{"formula": "In-Ga-Zn oxide (amorphous, 10:1:1 metal atomic ratio)", "case": "O atom (bonded to 4 In; 3.74 Å from the defect) at interstitial H (charge -1; as H on metal; nearest metals In at 1.7 Å, Zn at 2.2 Å, Ga at 3.0 Å, In at 3.1 Å and In at 3.5 Å)", "xc": "HSE06 on r2SCAN geometries", "remark": "such values missed their lab check; a learned potential made the glass; usually not the lowest form at this charge; includes a lasting rearrangement of the glass", "¹⁷O quadrupolar coupling constant C_Q [MHz]": 2.33}
{"formula": "In-Ga-Zn oxide (amorphous, 3:1:2 metal atomic ratio)", "case": "O atom (bonded to 2 In and 1 Ga; 2.70 Å from the defect) at an O vacancy holding two H (charge +2; as one H on metal and a hydroxyl; the missing O was bonded to 1 In and 2 Zn; nearest metals Zn at 1.9 Å, Zn at 2.0 Å, In at 2.1 Å, In at 3.3 Å and Ga at 3.4 Å)", "xc": "r2SCAN", "remark": "such values missed their lab check; a learned potential made the glass", "¹⁷O quadrupolar coupling constant C_Q [MHz]": 5.59, "asymmetry parameter η of the electric field gradient tensor": 0.54}
{"formula": "In-Ga-Zn oxide (amorphous, 2:3:1 metal atomic ratio)", "case": "O atom (bonded to 3 In at 2.02 to 2.18 Å), pristine structure from quench run 4", "xc": "r2SCAN", "remark": "such values missed their lab check; a learned potential made the glass", "¹⁷O quadrupolar coupling constant C_Q [MHz]": 5.95, "asymmetry parameter η of the electric field gradient tensor": 0.11}
{"formula": "In-Ga-Zn oxide (amorphous, 5:1:3 metal atomic ratio)", "case": "O atom (bonded to 1 In, 1 Ga and 2 Zn; 3.94 Å from the defect) at interstitial H (charge +1; as a hydroxyl; nearest metals In at 2.6 Å, In at 2.6 Å, In at 2.7 Å, In at 2.7 Å and In at 2.8 Å)", "xc": "HSE06 on r2SCAN geometries", "remark": "such values missed their lab check; a learned potential made the glass", "¹⁷O quadrupolar coupling constant C_Q [MHz]": 2.92}
{"formula": "amorphous In-Ga oxide (In:Ga = 1:5)", "case": "O atom (bonded to 1 In and 2 Ga; 2.75 Å from the defect) at an O vacancy (charge +2; the missing O was bonded to 1 In and 2 Ga; nearest metals Ga at 1.9 Å, In at 2.2 Å, Ga at 2.3 Å, Ga at 3.2 Å and Ga at 3.3 Å)", "xc": "r2SCAN", "remark": "such values missed their lab check; a learned potential made the glass", "¹⁷O quadrupolar coupling constant C_Q [MHz]": 5.49, "asymmetry parameter η of the electric field gradient tensor": 0.32}
{"formula": "In-Ga-Zn oxide (amorphous, 1:2:1 metal atomic ratio)", "case": "O atom (bonded to 1 Ga and 3 Zn; 3.68 Å from the defect) at interstitial H (charge +1; as a hydroxyl; nearest metals Ga at 2.3 Å, In at 2.6 Å, Ga at 2.8 Å, Ga at 2.8 Å and Ga at 2.9 Å)", "xc": "r2SCAN", "remark": "such values missed their lab check; a learned potential made the glass", "¹⁷O quadrupolar coupling constant C_Q [MHz]": 1.51, "asymmetry parameter η of the electric field gradient tensor": 0.09}
{"formula": "amorphous Ga-Zn mixed oxide with a molar Ga-to-Zn ratio of 1:1", "case": "O atom (bonded to 2 Ga and 2 Zn; to 1 Ga and 2 Zn without the defect; 1.99 Å from the defect) at an O vacancy holding two H (charge +2; as one H on metal and a hydroxyl; the missing O was bonded to 2 Ga and 1 Zn; nearest metals Ga at 1.5 Å, Zn at 2.4 Å, Ga at 2.5 Å, Zn at 3.1 Å and Zn at 3.3 Å)", "xc": "LAK on r2SCAN geometries", "remark": "such values missed their lab check; a learned potential made the glass", "¹⁷O quadrupolar coupling constant C_Q [MHz]": -1.61}
{"formula": "amorphous Ga-Zn mixed oxide with a molar Ga-to-Zn ratio of 5:1", "case": "O atom (bonded to 3 Ga at 1.83 to 1.93 Å), pristine structure from quench run 4", "xc": "HSE06 on r2SCAN geometries", "remark": "such values missed their lab check; a learned potential made the glass", "¹⁷O quadrupolar coupling constant C_Q [MHz]": 4.69}